Formula & Symmetry & System & Method & Remark & Result & experiment \\
\hline
Ni$_2$O$_8$PSb & Imm2 & - & hybrid DFT (HSE06) & - & mean atomic volume 10 Å³/atom & - \\
AsB$_3$Sb$_2$ & Cm & - & BEEF-vdW & doubtful: it relaxed to a cell whose proportions differ from the given one's by over 8% & enthalpy of formation 0.6 eV per atom & - \\
hexachlorobenzene (C$_6$Cl$_6$) & - & - & BEEF-vdW & - & effective mass of electrons 0.79 mₑ & - \\
O$_{15}$Sb$_3$Sr$_5$Ta & P3m1 & - & BLYP & - & m$_h$* (harmonic average over directions) 1.571 mₑ & - \\
Al$_3$As$_3$BSb & Amm2 & -2% uniaxial strain along [001] & hybrid DFT (HSE06) & - & maximum first-shell Sb–neighbour separation r$_{max}$ 2.639 Å; average lateral strain 0.627 % & - \\
STeTi & P3m1 & +1.2% biaxial strain in the (0001) plane & DFT (LDA) & - & mean density of states in a window of roughly ±0.2 eV centred on E$_F$ 0.460 states/eV per atom & - \\
W3Mo2 & Fmmm & +0.75% uniaxial strain along [001] & DFT (PBEsol) & - & mean density of states in a window of roughly ±0.2 eV centred on E$_F$ 0.537 states/eV per atom; axial stress under uniaxial loading (tensile positive) 2.716 GPa & - \\
AuPt$_2$ & Fd$\bar{3}$m & - & DFT (r2SCAN) & - & mean density of states in a window of roughly ±0.2 eV centred on E$_F$ 0.508 states/eV per atom & - \\
TiMo2Si3Ge3 & C2 & - & DFT (LDA) & - & mean atomic volume 14 Å³/atom & - \\
AlIn$_2$O$_6$Ru & R$\bar{3}$ & on the lattice of Bi2RuAlO6 & DFT (r2SCAN) & - & average nearest-neighbor distance 2.027 Å; average of the 6 shortest interatomic distances from the In site 2.292 Å & - \\
EuGeLi$_2$S$_4$ & I$\bar{4}$2m & - & DFT (PBEsol) & - & unit-cell edge length a 6.488 Å; lattice parameter c 7.449 Å; ρ 3.884 g/cm3; average nearest-neighbor distance 2.373 Å; smallest first-neighbour distance of sulfur 2.225 Å; maximum first-shell S–neighbour separation r$_{max}$ 2.416 Å & a = 6.545, c = 7.696 Å (tetragonal, 173 K), density 3.694 g/cm³ (tetragonal, 173 K, calculated from X-ray cell) \\
Sn4S6TeSe & Pm & - & r2SCAN+D3(BJ) & - & mean density of states in a window of roughly ±0.4 eV centred on E$_F$ 0.259 states/eV per atom & - \\